{"formula": "LuVO₃", "sg": "Pnma, orthorhombic", "xc": "r²SCAN+U", "mean phonon frequency (Lu) [cm-1]": 127, "mean phonon frequency (V) [cm-1]": 315, "mean phonon frequency (O) [cm-1]": 445}
{"formula": "hexagonal Ge2Sb2Te5", "sg": "P-3m1", "xc": "r²SCAN+rVV10", "mean phonon frequency (Ge) [cm-1]": 119, "mean phonon frequency (Sb) [cm-1]": 89, "mean phonon frequency (Te) [cm-1]": 92}
{"formula": "BaNi₂(AsO₄)₂", "sg": "R3̄, rhombohedral", "xc": "r²SCAN+U", "mean phonon frequency (Ba) [cm-1]": 78, "mean phonon frequency (Ni) [cm-1]": 230, "mean phonon frequency (As) [cm-1]": 331, "mean phonon frequency (O) [cm-1]": 462}
{"formula": "Sc4Ru7Ge6", "sg": "Im-3m", "xc": "DFT-r2SCAN", "mean phonon frequency (Sc) [cm-1]": 174, "mean phonon frequency (Ru) [cm-1]": 164, "mean phonon frequency (Ge) [cm-1]": 188}
{"formula": "Na₂Sb₂(C₂O₄)F₆", "sg": "C2/c, monoclinic", "xc": "DFT-r2SCAN", "mean phonon frequency (Na) [cm-1]": 198, "mean phonon frequency (Sb) [cm-1]": 154, "mean phonon frequency (C) [cm-1]": 950, "mean phonon frequency (O) [cm-1]": 485, "mean phonon frequency (F) [cm-1]": 284}
{"formula": "Li2WO3(TeO3)", "sg": "P21/c", "xc": "DFT-r2SCAN", "mean phonon frequency (Li) [cm-1]": 349, "mean phonon frequency (W) [cm-1]": 191, "mean phonon frequency (Te) [cm-1]": 183, "mean phonon frequency (O) [cm-1]": 452}
{"formula": "A-type Y2O3", "sg": "P-3m1", "xc": "DFT-r2SCAN", "mean phonon frequency (Y) [cm-1]": 193, "mean phonon frequency (O) [cm-1]": 397}
{"formula": "Ag₂MgSiSe₄", "sg": "I4̄2m, tetragonal", "xc": "r²SCAN+rVV10", "mean phonon frequency (Ag) [cm-1]": 74, "mean phonon frequency (Mg) [cm-1]": 229, "mean phonon frequency (Si) [cm-1]": 354, "mean phonon frequency (Se) [cm-1]": 149}
{"formula": "MgCr₄Se₈", "sg": "F4̄3m, cubic", "xc": "DFT-r2SCAN", "mean phonon frequency (Mg) [cm-1]": 267, "mean phonon frequency (Cr) [cm-1]": 186, "mean phonon frequency (Se) [cm-1]": 143}
{"formula": "β-C₂H₂CaO₄", "xc": "r²SCAN+rVV10", "mean phonon frequency (Ca) [cm-1]": 209, "mean phonon frequency (H) [cm-1]": 1623, "mean phonon frequency (C) [cm-1]": 915, "mean phonon frequency (O) [cm-1]": 447}
{"formula": "BaGd₂Se₄", "sg": "Pnma, orthorhombic", "xc": "r²SCAN+rVV10", "mean phonon frequency (Ba) [cm-1]": 87, "mean phonon frequency (Gd) [cm-1]": 104, "mean phonon frequency (Se) [cm-1]": 132}
{"formula": "LaY2ScSe6", "sg": "R3", "xc": "r²SCAN+rVV10", "mean phonon frequency (La) [cm-1]": 104, "mean phonon frequency (Y) [cm-1]": 140, "mean phonon frequency (Sc) [cm-1]": 186, "mean phonon frequency (Se) [cm-1]": 130}
{"formula": "In₃AsSe₃", "sg": "Pmn2₁, orthorhombic", "xc": "r²SCAN+rVV10", "mean phonon frequency (In) [cm-1]": 122, "mean phonon frequency (As) [cm-1]": 179, "mean phonon frequency (Se) [cm-1]": 136}
{"formula": "Na6Mg(SO4)4", "sg": "P21/c", "xc": "DFT-r2SCAN", "mean phonon frequency (Na) [cm-1]": 180, "mean phonon frequency (Mg) [cm-1]": 308, "mean phonon frequency (S) [cm-1]": 690, "mean phonon frequency (O) [cm-1]": 506}
{"formula": "RbCO2N5", "sg": "Cc", "xc": "DFT-r2SCAN", "mean phonon frequency (Rb) [cm-1]": 71, "mean phonon frequency (C) [cm-1]": 926, "mean phonon frequency (O) [cm-1]": 472, "mean phonon frequency (N) [cm-1]": 732}
{"formula": "orthorhombic Ca₂Sn", "xc": "DFT-r2SCAN", "mean phonon frequency (Ca) [cm-1]": 147, "mean phonon frequency (Sn) [cm-1]": 93}
{"formula": "Cu2CdSiSe4", "sg": "I-42m", "xc": "DFT-r2SCAN", "mean phonon frequency (Cu) [cm-1]": 115, "mean phonon frequency (Cd) [cm-1]": 95, "mean phonon frequency (Si) [cm-1]": 348, "mean phonon frequency (Se) [cm-1]": 159}
{"formula": "BaTaO₃", "sg": "Pm3̄m, cubic", "xc": "DFT-r2SCAN", "mean phonon frequency (Ba) [cm-1]": 108, "mean phonon frequency (Ta) [cm-1]": 178, "mean phonon frequency (O) [cm-1]": 414}
{"formula": "Zn4BeS5", "sg": "I-4m2", "xc": "DFT-r2SCAN", "mean phonon frequency (Zn) [cm-1]": 155, "mean phonon frequency (Be) [cm-1]": 433, "mean phonon frequency (S) [cm-1]": 281}
{"formula": "BaCl₂·H₂O", "sg": "Pnma, orthorhombic", "xc": "DFT-r2SCAN", "mean phonon frequency (Ba) [cm-1]": 83, "mean phonon frequency (O) [cm-1]": 377, "mean phonon frequency (H) [cm-1]": 1623, "mean phonon frequency (Cl) [cm-1]": 132}
{"formula": "Li₂C₂O₂N₈·4H₂O", "sg": "P1̄, triclinic", "xc": "r²SCAN+rVV10", "mean phonon frequency (Li) [cm-1]": 330, "mean phonon frequency (C) [cm-1]": 949, "mean phonon frequency (O) [cm-1]": 410, "mean phonon frequency (N) [cm-1]": 749, "mean phonon frequency (H) [cm-1]": 1697}
{"formula": "Zr₃Pd₄Bi₂Sb₂", "sg": "I4̄2m, tetragonal", "xc": "DFT-r2SCAN", "mean phonon frequency (Zr) [cm-1]": 166, "mean phonon frequency (Pd) [cm-1]": 141, "mean phonon frequency (Bi) [cm-1]": 102, "mean phonon frequency (Sb) [cm-1]": 128}
{"formula": "MnGaF₅", "sg": "C2/c, monoclinic", "xc": "r²SCAN+U", "mean phonon frequency (Mn) [cm-1]": 191, "mean phonon frequency (Ga) [cm-1]": 265, "mean phonon frequency (F) [cm-1]": 293}
{"formula": "NbO2", "sg": "P21/c", "xc": "DFT-r2SCAN", "mean phonon frequency (Nb) [cm-1]": 239, "mean phonon frequency (O) [cm-1]": 429}